First-principles data

formula	case	functional	remark	result
amorphous Ga-Zn oxide (Ga:Zn = 1:5)	Zn atom (bonded to 4 O; 2.31 Å from the defect) at an O vacancy holding two H (charge +2; as one H on metal and a hydroxyl; the missing O was bonded to 4 Zn; nearest metals Zn at 1.9 Å, Zn at 2.0 Å, Zn at 2.4 Å, Zn at 2.7 Å and Zn at 3.5 Å)	HSE06 on r2SCAN geometries	such values missed their lab check; a learned potential made the glass	zinc-67 quadrupolar coupling C_Q 15.4 MHz
amorphous In-Ga-Zn-O (In:Ga:Zn = 1:3:6)	Zn atom (bonded to 5 O; 2.29 Å from the defect) at an O vacancy with one H 3.7 Å away (charge -1; as H on metal; the missing O was bonded to 1 Ga and 3 Zn; the metals nearest to the vacant site are Ga at 1.3 Å, Ga at 1.7 Å, Zn at 2.3 Å, Zn at 3.3 Å and Zn at 3.4 Å)	HSE06 on r2SCAN geometries	such values missed their lab check; a learned potential made the glass; metals trap two of the electrons, and in HSE06 such forms are almost never as stable as charge +1	zinc-67 quadrupolar coupling C_Q 18.4 MHz
indium zinc oxide (amorphous, 1 In per 5 Zn)	Zn atom (neighbours O at 1.85, 1.88 and 1.89 Å; nearest metal Zn at 2.88 Å; 2.35 Å from the defect) at an O vacancy (charge +2; the missing O was bonded to 1 In and 2 Zn; nearest metals In at 2.1 Å, Zn at 2.3 Å, Zn at 2.4 Å, Zn at 3.1 Å and Zn at 3.1 Å)	r²SCAN	such values missed their lab check; a learned potential made the glass	zinc-67 quadrupolar coupling C_Q 58.6 MHz; quadrupolar asymmetry parameter η$_{Q}$ 0.18
amorphous In-Ga-Zn oxide (In:Ga:Zn = 5:1:6)	Zn atom (bonded to 4 O; 3.64 Å from the defect) at an O vacancy with one H 2.5 Å away (charge -1; as H on metal; the missing O was bonded to 2 In and 2 Zn; the metals nearest to the vacant site are In at 1.6 Å, In at 1.9 Å, In at 2.5 Å, Zn at 2.5 Å and Zn at 2.8 Å)	LAK on r2SCAN geometries	such values missed their lab check; a learned potential made the glass; it may ionize in a larger cell; metals trap two of the electrons, and in HSE06 such forms are almost never as stable as charge +1; includes a lasting rearrangement of the glass	zinc-67 quadrupolar coupling C_Q 14.4 MHz
amorphous In-Ga-Zn-O (In:Ga:Zn = 2:1:3)	Zn atom (with a share of the trapped electrons; neighbours O at 2.01, 2.04 and 2.14 Å; nearest metal In at 2.67 Å; 4.14 Å from the defect) at an O vacancy holding one H (charge -1; as H on metal; the missing O was bonded to 3 In; nearest metals In at 2.1 Å, In at 2.6 Å, In at 2.6 Å, Ga at 2.6 Å and Ga at 3.1 Å)	HSE06 on r2SCAN geometries	such values missed their lab check; a learned potential made the glass; the structure isn't a minimum in HSE06; it may ionize in a larger cell; metals trap two of the electrons, and in HSE06 such forms are almost never as stable as charge +1; the sign means little, as η is near 1	zinc-67 quadrupolar coupling C_Q 13.2 MHz; quadrupolar asymmetry parameter η$_{Q}$ 0.99
gallium zinc oxide (amorphous, 1 Ga per 1 Zn)	Zn atom (bonded to 4 O; 3.32 Å from the defect) at an O vacancy (charge 0; the missing O was bonded to 2 Ga and 1 Zn; nearest metals Ga at 1.2 Å, Ga at 1.7 Å, Zn at 2.7 Å, Ga at 3.1 Å and Zn at 3.3 Å)	HSE06 on r2SCAN geometries	such values missed their lab check; a learned potential made the glass	zinc-67 quadrupolar coupling C_Q 36.0 MHz
gallium zinc oxide (amorphous, 1 Ga per 2 Zn)	Zn atom (bonded to 4 O; 2.46 Å from the defect) at interstitial H (charge +1; as a hydroxyl; nearest metals Zn at 2.3 Å, Zn at 2.5 Å, Ga at 2.6 Å, Zn at 2.8 Å and Zn at 2.9 Å)	HSE06 on r2SCAN geometries	such values missed their lab check; a learned potential made the glass	zinc-67 quadrupolar coupling C_Q 26.8 MHz
amorphous Ga-Zn oxide (Ga:Zn = 2:1)	Zn atom (bonded to 5 O; to 4 O without the defect; 3.35 Å from the defect) at an O vacancy (charge +2; the missing O was bonded to 3 Ga; nearest metals Ga at 1.7 Å, Ga at 1.9 Å, Ga at 2.5 Å, Ga at 3.3 Å and Zn at 3.3 Å)	LAK on r2SCAN geometries	such values missed their lab check; a learned potential made the glass; includes a lasting rearrangement of the glass	zinc-67 quadrupolar coupling C_Q -14.9 MHz
indium zinc oxide (amorphous, 1 In per 2 Zn)	Zn atom (bonded to 4 O; 2.88 Å from the defect) at an O vacancy (charge +2; the missing O was bonded to 2 In and 2 Zn; nearest metals Zn at 1.7 Å, In at 2.2 Å, In at 2.3 Å, Zn at 2.9 Å and Zn at 3.2 Å)	HSE06 on r2SCAN geometries	such values missed their lab check; a learned potential made the glass	zinc-67 quadrupolar coupling C_Q 25.7 MHz